Computed values

r2SCAN+rVV10 run on Mg2ScSbO6 (R3) finished: heat of formation = -2.81 eV atom⁻¹
DFT-r2SCAN run on Cu3ScO6 (C2/m) finished: heat of formation = -1.30 eV atom⁻¹
DFT-r2SCAN run on CsCuZrSe3 (Cmcm) finished: heat of formation = -1.34 eV atom⁻¹
DFT-r2SCAN run on Ni8Pd3As4 (Fm-3m) finished: heat of formation = -0.27 eV atom⁻¹
r2SCAN+rVV10 run on RbLiHPO3 (C2) finished: heat of formation = -2.12 eV atom⁻¹
DFT-r2SCAN run on Cu32B (Pm-3m), NM calculation finished: heat of formation = 0.05 eV atom⁻¹
r2SCAN+rVV10 run on cubic perovskite CsCaCl3 finished: heat of formation = -2.69 eV atom⁻¹
r2SCANh run on ZrSnNb2(PO4)6 (R3) finished: heat of formation = -2.64 eV atom⁻¹